| crystal | system | functional | remark | energy change on adsorption of the intact molecule (negative if bound) [eV] |
|---|---|---|---|---|
| amorphous HfO2 with 6.7 OH per nm² | tetrakis(ethylmethylamido)hafnium adsorbed on a full inhibitor layer of aniline (bound by aniline + OH* → C6H6N* + H2O; 4.2 per nm²), less one molecule per cell,, 1.19 nm² cell | ωB97M-V//r2SCAN+rVV10 | not checked against measurements; crowded by its periodic images; one patch of a glass that a learned potential made | -1.17 |
| bare tungsten(110) | iodoethane adsorbed, 1.13 nm² periodic slab model | optB88-vdW//r2SCAN+rVV10 | not checked against measurements | -1.30 |
| bare molybdenum(110) | bis(diethylamino)silane adsorbed on a full inhibitor layer of aniline (bound by aniline → C6H6N* + ½ H2; 2.6 per nm²), less one molecule per cell,, 1.54 nm² periodic slab model | r2SCAN+rVV10 | not checked against measurements | -3.00 |
| a-Al2O3 with an OH site density of 7.2 sites/nm² | isopropoxodimethylaluminium adsorbed, 1.11 nm² periodic slab model | r2SCAN+rVV10 | not checked against measurements; includes a surface proton's move; one patch of a glass that a learned potential made; the slab has a lower form | -2.67 |
| pristine TiN(100) | MoO2Cl2 adsorbed on a full inhibitor layer of 1,2,4-triazole (bound by triazole → C2H2N3* + ½ H2; 5.6 per nm²), 1.78 nm² periodic slab model | rev-vdW-DF2//r2SCAN+rVV10 | not checked against measurements; its electronic state is in doubt | -0.84 |
| amorphous WO3 with 4.1 OH per nm² (a model of tungsten's native oxide) | HfI4 adsorbed, 1.46 nm² cell | rev-vdW-DF2//r2SCAN+rVV10 | not checked against measurements; one patch of a glass that a learned potential made | -1.07 |
| a-SiO2 with an OH site density of 4.1 sites/nm² | MoCl5 adsorbed on a full inhibitor layer of methanesulfonic acid (bound by MeSO3H + OH* → CH3SO3* + H2O; 3.4 per nm²), less one molecule per cell,, 1.45 nm² periodic slab model | r2SCAN+rVV10 | not checked against measurements; one patch of a glass that a learned potential made; the slab has a lower form | -0.96 |
| bare cobalt(0001) | tricarbonyl(trimethylenemethane)ruthenium adsorbed on a full inhibitor layer of ethanol (bound by EtOH → C2H5O* + ½ H2; 5.4 per nm²), 1.47 nm² periodic slab model | rev-vdW-DF2//r2SCAN+rVV10 | not checked against measurements | -0.30 |